Task: estimate the r2SCAN+D3(BJ) result for K-site Sr in KCa2O6I (R3, No. 146) (1-in-4 replacement) (remark: doubtful).
Answer: M_tot per cell 0.481 μB and largest local magnetic moment (spin contribution) 0.024 μB

Q: What does r2SCAN+rVV10 give for the (010) surface of La6GeTe5 (C2/m) (6.7 Å film)?
A: The E_vac − EF is 2.84 eV.

Q: What does WC give for O-site Ge (site 3 of 4) in YInO3 (P6_3cm, No. 185) (1-in-18 replacement) (remark: doubtful: it includes the strain energy of another functional's geometry)?
A: The ΔE_sub is 8.27 eV.

Task: estimate the r2SCAN+rVV10 result for B substituting for Pt (site 1 of 3) in PtS (P42/m) (1 in 16).
Answer: calculated energy gap between occupied and unoccupied states 0.028 eV

Task: estimate the WC result for Hf4TaNb2C7 (Cm, No. 8).
Answer: calculated VBM–CBM gap 0.00 eV

Task: estimate the vdW-DF3-opt1 result for a slab cut parallel to the (010) plane of MgHgS2 (ca. 9 Å thick, in the ordered crystal's own setting).
Answer: E_vac − E_CBM 4.54 eV

Task: estimate the DFT-r2SCAN result for the (100) surface of Nb2Rh5Pt5 (C2/m) (5.2 Å film).
Answer: average DOS within approximately ±0.2 eV of the Fermi level 0.899 states/eV per atom

Task: estimate the DFT-r2SCAN result for a neutral Nb-on-V antisite in HfNb2VN4 (P3m1) (32-atom cell).
Answer: average DOS within approximately ±0.4 eV of the Fermi level 0.276 states/eV per atom

Task: estimate the DFT-r2SCAN result for BaSrSn4O6 (Amm2, No. 38).
Answer: calculated VBM–CBM gap 0.83 eV

Task: estimate the r2SCAN+D3(BJ) result for a sheet of PoBiBr (P3m1) (3 layers) (remark: doubtful: the k-mesh, or the interpolation on it, may be too coarse).
Answer: E_vac − EF 3.67 eV

Q: What does DFT (LDA) give for a (11-20)-oriented Cs2Rb2HgBi2 surface (R-3m, No. 166) (12.7 Å slab)?
A: The IP is 2.84 eV.

Task: estimate the DFT (LDA) result for Co3Si (Pmmn, No. 59).
Answer: net magnetization 0.68 μB/atom

Q: What does PET-OMat-S (machine-learned potential) give for Ta4FeZn (P4/mcc)?
A: The ΔHf is -0.06 eV/atom.

Q: What does DFT-HSE06 give for La8P4Se2S (C2/m, No. 12)?
A: The calculated VBM–CBM gap is 0.00 eV.

Task: estimate the DFT-PBEsol result for a (110)-oriented Hf2CrIn surface (P4/mmm, No. 123) (6.9 Å slab).
Answer: average DOS within approximately ±0.2 eV of the Fermi level 1.157 states/eV per atom, spin polarization near EF -21.12 % and largest local magnetic moment (spin contribution) 1.543 μB

Q: What does DFT-r2SCAN give for Hg-site Sb (site 2 of 3) in Hg3Zn3SeTe5 (Pm, No. 6) (1-in-6 replacement) (remark: doubtful)?
A: The ΔE_sub is 1.88 eV.

Q: What does DFT-PBEsol give for Ba3Ti2MoO9 (P-3m1, No. 164)?
A: The average DOS within approximately ±0.4 eV of the Fermi level is 0.270 states/eV per atom.

Task: estimate the DFT-PBEsol result for Ti3CoZn2 (P4/mmm, No. 123).
Answer: C33 161.4 GPa, C44 30.81 GPa, polycrystalline Poisson's ratio ν (Hill average) 0.386, longitudinal sound speed in the polycrystalline material 5.420 km s⁻¹, S-wave velocity of the polycrystalline material 2.338 km s⁻¹ and Debye temperature from elastic constants 325.4 K

Q: What does DFT-PBEsol give for a (110)-oriented Co5GeSi4 surface (P4/m, No. 83) (9.1 Å slab)?
A: The E_vac − EF is 4.71 eV.

Task: estimate the SevenNet-l3i5 (machine-learned potential) result for Mn3VCr3Ru (Pmmm, No. 47).
Answer: compression modulus 179 GPa

Task: estimate the rVV10 result for Ti2Br4ICl (Pm, No. 6).
Answer: V/N 29.0 Å³ per atom

Q: What does DFT-HSE06 give for a (110)-oriented Ta2WCu surface (P4/mmm, No. 123) (9.2 Å slab)?
A: The average DOS within approximately ±0.2 eV of the Fermi level is 0.605 states/eV per atom.

Task: estimate the DFT-r2SCAN result for the neutral Sb self-interstitial in Ga2Al3Sb5 (I-4m2, No. 119) (30-atom simulation cell).
Answer: max. displacement of host atoms 1.905 Å

Task: estimate the DFT-PBEsol result for Sr7Pd2Ag2 (Imm2).
Answer: average DOS within approximately ±0.4 eV of the Fermi level 0.596 states/eV per atom

Task: estimate the DD-r2SCANH result for a neutral Cs vacancy (next to 6 H) in Cs3H2Br (P-3m1) (24-atom cell).
Answer: calculated energy gap between occupied and unoccupied states 0.000 eV, M_tot per cell 1 μB and largest local magnetic moment (spin contribution) 0.077 μB

Q: What does BLYP give for a (10-10)-oriented Y3AgAl3Ge2 surface (P-62m, No. 189) (18.1 Å slab)?
A: The E_vac − EF is 2.58 eV.

Q: What does DFT-r2SCAN give for Ga-site Al in Sc4Ru2NiGa (R-3m, No. 166) (1-in-4 replacement)?
A: The average DOS within approximately ±0.4 eV of the Fermi level is 0.495 states/eV per atom.

Q: What does DFT-r2SCAN give for a neutral O vacancy (site 1 of 3) in Sr3Nb2O7 (I4/mmm) (24-atom cell, from the pure elements)?
A: The E_form is 6.92 eV.

Task: estimate the DFT-PBEsol result for I-site Cl in antiperovskite K3OI (1-in-7 replacement).
Answer: cell length a 5.221 Å, average distance from the impurity site to the 12 nearest atoms 3.634 Å and volume change per atom -1.233 %

Q: What does DFT-HSE06 give for a (010)-oriented Ge3Si surface (Pmc2_1, No. 26) (6.9 Å thick hydrogen-passivated film)?
A: The calculated VBM–CBM gap is 1.72 eV.

Task: estimate the GAM result for AgBi2F8 (C2/m, No. 12) (remark: doubtful: it includes the strain energy of another functional's geometry).
Answer: ΔHf -2.17 eV/atom

Task: estimate the PET-OMat-S (machine-learned potential) result for a (010)-oriented BiIn2GaS6 surface (P2_1/m, No. 11) (3.8 Å slab).
Answer: E_surf 0.10 J m-2